Calculated properties

Hf substituting for Ti in ZrTiTa2N4 (Pmm2) (1 in 4) was studied in r²SCAN, where its density of states within about 0.4 eV of the Fermi energy equals 0.344 states/eV per atom.
A substitutional Ti atom in bcc vanadium (3.12% Ti doping) was studied in r²SCAN, where its density of states within about 0.4 eV of the Fermi energy equals 1.596 states/eV per atom.
Within PET-OMat-S (machine-learned potential), monoclinic Co5Pt3Ge4 (Pm) is found to have a G_VRH of 45.92 GPa, an isotropic Young's modulus in the Voigt–Reuss–Hill (VRH) scheme of 126.6 GPa, a highest phonon frequency at q = 0 for the cell used in the calculation of 269.3 1/cm, a Voigt-Reuss-Hill Poisson ratio ν_VRH of 0.379, a speed of sound (longitudinal, polycrystalline) of 4.387 km s⁻¹ and a S-wave velocity of the polycrystalline material of 1.939 km s⁻¹.
Within AM05, P substituting for O (site 5 of 7) in Zn3Mo2O9 (P21/m) (1 in 36) is found to have a calculated energy separation between the highest filled and lowest empty states of 0.429 eV.